DFT results

PET-OMat-S (machine-learned potential) run on Co3 Fe4 Mn1 (Pm, #6), -1.5% uniaxial strain along [001] finished: volume per atom = 11.4 Å³ per atom